| crystal | space group | method | formation energy referenced to the P4mm phases of Rb2In2PbSn and K2In2PbSn [meV atom⁻¹] |
|---|---|---|---|
| RbK3In4Pb2Sn2 | I4mm | HSE06 | 1.197 |